According to r2SCAN, the (100) surface of rock-salt LaO [Fm-3m] has a r2SCAN molecular adsorption energy of NH₃ of -0.71 eV.
At the r2SCAN level, the (021) DyGa₂Ni surface [Cmcm] (spin polarization neglected) shows a surface energy of 1.5 J/m^2.